According to RPBE//rev-vdW-DF2, the reaction Ru(acac)2(CO)2(g) + 3 N2H4(g) → Ru(s) + 6 HCN(g) + 6 CO(g) + 10 H2(g) (acac: acetylacetonate) (remark: this method missed its lab check, putting depositions too far uphill) has a ZPE-uncorrected reaction energy (electronic energies only) of 13.02 eV, a Gibbs free energy change at 200 °C for gaseous reactants and products each at 1 bar of -2.17 eV, a Gibbs free energy change at 300 °C for gaseous reactants and products each at 1 bar of -4.71 eV and a Gibbs free energy change at 400 °C for gaseous reactants and products each at 1 bar of -7.27 eV.
According to r2SCAN+rVV10, an individual H atom on an unsupported graphene layer without defects (remark: not checked against measurements; roughly relaxed, and needn't be a minimum or a saddle) has an energy relative to the free atom (held at the neck of the widest channel) of 3.57 eV.
At the HSE06 ΔSCF on r2SCAN+rVV10 geometries level, a C atom (bonded to 3 H and In; one of 3 alike) of intact adsorbed InMe3 on Si(100)-(2×1):H,NH₂ with one of each on every dimer and all NH₂ along the same edge of the row (0.85 nm⁻² coverage) (remark: not checked against measurements) shows a C 1s core-electron binding energy shift (ΔCEBE) from C attached to 3 H and one In in gaseous Me3In of -2.00 eV.
According to LAK ΔSCF on r2SCAN geometries, a hydroxyl's O at an O vacancy holding two H (charge +2) in a-In–Ga–Zn–O with cation ratio In:Ga:Zn = 1:3:2 (remark: a learned potential made the glass; some sites include a lasting rearrangement of the glass) has a 1σ scatter in ΔE_B(O 1s) over 6 sites of 0.55 eV.
At the r2SCAN level, aluminum at the coincidence-lattice interface of copper (111) with the titanium-terminated (111) face of TiN (solute at the most open of the Cu sites, 0.66 nm² of interface per solute, matching 4:3 surface unit cells, rotated 30°, TiN at -2.4% and -2.4% strain) (remark: not checked against measurements; an idealized interface, with no sites tried inside the TiN) shows a solute segregation energy, referenced to a substitutional site in bulk Cu (negative values favour segregation) of 0.00 eV.
At the HSE06 on r2SCAN geometries level, an O atom (bonded to 1 In, 1 Ga and 1 Zn; 3.10 Å from the defect) at an O vacancy (charge +2; the missing O was bonded to 2 In and 2 Zn; nearest metals In at 2.0 Å, Zn at 2.4 Å, In at 2.5 Å, Zn at 3.2 Å and Zn at 3.3 Å) in a-In–Ga–Zn–O with cation ratio In:Ga:Zn = 1:1:2 (remark: such values missed their lab check; a learned potential made the glass; includes a lasting rearrangement of the glass) shows a C_Q(¹⁷O) of 4.90 MHz.
At the rev-vdW-DF2//r2SCAN+rVV10 level, benzotriazole adsorbed on methylated a-SiO₂ slab modeling SiOCH, bearing 2.8 Si-CH₃ groups and 1.4 OH groups per nm² (surface cell area 1.45 nm²) (remark: not checked against measurements; one patch of a glass that a learned potential made; the slab may have a lower form) shows a molecular adsorption energy (negative if bound) of -0.90 eV.
According to r2SCAN, interstitial C in Al3Sc in Pm-3m (most stable site, C next to 4 Al and 2 Sc) has a smallest ħω of the three localized C modes in a rigid host lattice of 74 meV, a C LVM energy (middle of 3 modes, fixed host) of 74 meV and an energy of the highest of the three local vibrational modes of C in a frozen host lattice of 74 meV.
According to HSE06 on r2SCAN geometries, a Ga atom (bonded to 5 O at 1.87 to 2.13 Å) in amorphous Ga2O3 (defect-free, quenched sample 4) (remark: such values missed their lab check; a learned potential made the glass) has a C_Q(⁷¹Ga) of -27.1 MHz.
According to ωB97M-V//ωB97X-D3(BJ), the dissociation of an isolated CFClBr molecule into CFBr and Cl⁻ upon capture of a free electron (remark: not checked against measurements) has a 0 K thermochemical threshold energy of -1.04 eV.
At the binary-encounter-Bethe (BEB) theory on Hartree-Fock orbitals with an ωB97M-V threshold level, gaseous Mo(NMe2)4 (name: tetrakis(dimethylamido)molybdenum) (remark: not checked against measurements; its ionization threshold is unsure; Hartree-Fock's electronic state may differ from DFT's) shows a total EI cross section (8 eV) of 0.904 Å², a total EI cross section (10 eV) of 1.96 Å², a total EI cross section (12 eV) of 3.45 Å², a total EI cross section (15 eV) of 6.54 Å², a total EI cross section (20 eV) of 14.1 Å² and a total EI cross section (30 eV) of 25.6 Å².
According to CCSD(T)//PBE0-D3(BJ), the gas-phase reaction Si(OEt)4 + HF → SiF(OEt)3 + EtOH (remark: not checked against measurements) has a ΔH_298K for the reaction of -32.6 kJ/mol.
According to rev-vdW-DF2, Si-terminated IrSi(011) slab (axes b < a < c) carrying adsorbed CO₂ has a closest O(ads)–Si(surf) contact of 1.72 angstrom, a closest C(ads)–Ir(surf) contact of 2.09 angstrom, a closest C(ads)–Si(surf) contact of 2.40 angstrom and a longest O–C bond in the adsorbed species of 1.37 angstrom.
At the B3LYP-D4/C-PCM level, the third transition state in the aqueous cleavage of the Ti-O bond of Ti(OH)3-OTi(OH)3 (a cluster model of TiO2) by NH3 (3 further explicit waters, etchant at 1 mol/L, a path on which the metal first binds the new group; at this point: Ti-O breaks) shows a length of the Ti–O bond to the leaving group of 2.958 angstrom and an unsigned wavenumber of the imaginary mode of 52 cm⁻¹.
At the transition-state theory on PBEsol with r2SCAN+rVV10's prefactor level, a lone Au ad-atom directly on AlN(101̄0), with no layer in between (remark: the same calculation in r2SCAN+rVV10 missed its lab check on barriers) shows a surface-diffusion hop rate per path, lowest-barrier direction, 25 °C of 480000 s⁻¹, a surface-diffusion hop rate per path, lowest-barrier direction, 100 °C of 1.2e+07 s⁻¹, a surface-diffusion hop rate per path, lowest-barrier direction, 250 °C of 4.5e+08 s⁻¹ and a surface-diffusion hop rate per path, lowest-barrier direction, 400 °C of 3.4e+09 s⁻¹.
At the ωB97M-V//ωB97X-D3(BJ) level, the gas-phase dissociation MoO2(acac)2⁻ → MoO(acac)2 + O⁻ (acac: acetylacetonato) (remark: not checked against measurements; far from the other functionals) shows a 0 K dissociation energy of 4.87 eV.
At the DD-PBE0 on r2SCAN+rVV10 geometries level, a rutile cell of 8 TiO₂ formula units in which silicon replaces 1 of the titanium atoms (P1 phase, epitaxially strained in the (101) plane to match MoO₂) (remark: not checked against measurements) shows a computed band gap of 3.67 eV.
According to ωB97M-V/SMD//B3LYP-D4, the aqueous cleavage of the Si-N bond of Si(NHSiH3)3-NH2 (a cluster model of silicon nitride) by acid hydrolysis with H3O⁺ (3 further explicit waters, etchant at 1 mol/L, associative path) (remark: this method missed its lab check; ωB97M-V's Si-N barriers are far below those from measured etch rates) has a gas-phase electronic energy component of the Gibbs free energy of activation at 25 °C of 16.9 kJ/mol, a continuum solvation contribution to the Gibbs energy of activation at 25 °C of 14.0 kJ/mol, a zero-point energy contribution to the Gibbs free energy of activation at 25 °C of -3.5 kJ/mol, a thermal enthalpy contribution to ΔG‡ at 25 °C of -3.3 kJ/mol and an entropic barrier −TΔS‡ at 25 °C of 6.6 kJ/mol.
According to r2SCAN+rVV10, the reaction SiCl2(g) + H* → SiHCl2* (insertion in a surface bond) at a surface C atom at a step's edge on H-covered 4H-SiC(0001) surface with steps one bilayer high (2.62 nm² supercell) has an interatomic distance of the newly created Si-C bond in the reaction product of 1.90 angstrom and an interatomic distance of the newly created Si-H bond in the reaction product of 1.46 angstrom.
At the RPBE on r2SCAN geometries level, W solute in molybdenum mononitride (MoN) in No. 62 (element-rich limits at μ_i = μ_i(pure element) or where a vacancy formation energy reaches zero, other compounds neglected) (remark: the same calculation in r2SCAN missed its lab check; the perfect host can distort, which makes this less sure; this route is in doubt) shows an equilibrium E_a for Mo-vacancy-assisted diffusion from the ground-state site, Mo-rich of 3.11 eV and a N-rich equilibrium activation enthalpy of diffusion via V_Mo, with its most stable site as the zero of energy of 2.67 eV.
At the r2SCAN with HSE06 band edges level, a Znᵢ center in beta-trisilicon tetranitride (remark: a lower state may be missing) shows a highest stable charge state of 2 e and a lower end of the stable charge-state range of -2 e.
At the PBE0-D3(BJ)//ωB97X-D3(BJ) level, the gas-phase dissociative ionization e⁻ + NEt2 → CH3CHNCH2CH3 + H⁺ + 2 e⁻ (parent molecule: diethylaminyl radical) (remark: not checked against measurements) shows a 0 K thermochemical threshold energy of 14.99 eV.
At the ωB97M-V/C-PCM//B3LYP-D4 with no outer waters level, the reaction [MoO₂(OH)₂(H₂O)] + H₄SiO₄ ⇌ [MoO₂(H₃SiO₄)(OH)(H₂O)₂] in aqueous solution (ligand, in any protonation state: silicate) (remark: not checked against measurements, and ωB97M-V/SMD's mean absolute error on binding constants is 8.1 log units) shows a decimal logarithm of the equilibrium constant K at 25 °C of 1.3.
According to harmonic transition-state theory on rev-vdW-DF2, the reaction RuCp2* → Ru(cyclo[CCHCHCHCH])(Cp)* + H* on Ru/Si-terminated CsCl-type RuSi(110) (remark: this method missed its lab check on barriers; the barrier may be too low, as DFT didn't follow the whole path) has a log10(k_f/s⁻¹) at 200 °C of 9.9, a log10(k_f/s⁻¹) at 300 °C of 10.3, a log10(k_f/s⁻¹) at 400 °C of 10.6, a log10 k_b (s⁻¹ per site, unit coverages) at 300 °C of 1.0 and a log10 of the reaction probability per gas-surface collision at 300 °C of -1.1.